crystal & case & theory & remark & result \\
\hline
amorphous Ga-Zn oxide (Ga:Zn = 1:5) & O atom (bonded to 1 Ga and 3 Zn; to 1 Ga and 2 Zn without the defect; 3.23 Å from the defect) at interstitial H (charge -1; as H on metal; nearest metals Zn at 1.6 Å, Zn at 2.7 Å, Zn at 2.8 Å, Zn at 3.0 Å and Zn at 3.2 Å) & r2SCAN meta-GGA & such values missed their lab check; a learned potential made the glass; usually not the lowest form at this charge; includes a lasting rearrangement of the glass; the sign means little, as η is near 1 & ¹⁷O C_Q -3.91 MHz; quadrupolar asymmetry 0.95 \\
cyclo[CCH2CH2CH(O)CHCH2CH2CH] adsorbed on Ru(0001) & - & r²SCAN+rVV10//rev-vdW-DF2 & the same calculation in rev-vdW-DF2 missed its lab check & formation energy relative to H2O(g), CH4(g) and H2(g) 6.98 eV \\
amorphous InGaZnO4 & Ga atom (bonded to 5 O; 3.95 Å from the defect) at an O vacancy (charge +2; the missing O was bonded to 1 Ga and 2 Zn; nearest metals Zn at 2.2 Å, Ga at 2.5 Å, Zn at 2.8 Å, Ga at 3.1 Å and Ga at 3.5 Å) & r2SCAN meta-GGA & not checked against measurements; a learned potential made the glass; without the cell's charged background, about 0.2 eV higher per unit of positive charge; with the core hole its sign may differ & Ga 1s BE shift (initial state only) vs. mean Ga BE of the defect-free film 0.32 eV; ΔE_B(Ga 1s, initial state) with respect to the same site in the defect-free cell 0.12 eV \\
gaseous GeMe2(StBu) & name: (tert-butanethiolato)dimethylgermanium & ωB97M-V//ωB97X-D3(BJ) & not checked against measurements & adiabatic electron affinity (AEA) 1.84 eV \\
bare amorphous HfO2 surface & reaction Hf(HCOO)4* + 4 H* (on O) → Hf vacancy holding 4 H + Hf(HCOO)4(g) at a top Hf atom (originally bonded to 5 O), surface area of 1.19 nm² per cell & HSE06-D3(BJ)//r²SCAN+rVV10 & not checked against measurements; a state may be metastable; one patch of a glass that a learned potential made & etch product desorption energy 3.85 eV \\
α-cristobalite SiO2 cut along the (101) plane and hydroxylated to 4.9 Q³ Si–OH groups per nm² & etch step (*O)3Ti(OH) + HF(g) + H2O(g) → (*O)3TiF + H2O(g) + H2O(g) (HF replacing OH, with H2O as the proton's relay; Ti in place of the reacting Si atom), simulation cell of 1.63 nm² & HSE06-D3(BJ)//r²SCAN+rVV10 with a CCSD(T) cluster correction & not checked against measurements & reaction energy ΔE_r (free reactants → free products) -0.36 eV; reaction energy before product desorption (relative to isolated reactants) -1.67 eV; total desorption energy of the two gaseous products 1.30 eV \\
CH3CH(CH2)CH3/Al3Ti(110) adlayer system with Al termination & in-plane cell area 1.4 nm² & rev-vdW-DF2 & - & work function Φ at 0.7 nm⁻² 4.29 eV; average Bader charge per adsorbate at a coverage of 0.7 nm⁻² -0.71 e; work function Φ at 2.9 nm⁻² 4.42 eV; average Bader charge per adsorbate at a coverage of 2.9 nm⁻² -0.70 e; work function Φ at 3.6 nm⁻² 4.36 eV; average Bader charge per adsorbate at a coverage of 3.6 nm⁻² -0.69 e \\
gas-phase ligand-exchange TS for TaI5 + Si2H6 → TaHI4 + SiH3SiH2I & reaction path with spin multiplicity 1 & ωB97X-D3(BJ) & - & incipient Si–I bond distance 2.64 angstrom; Si–I Mayer bond order (forming bond) 0.70 \\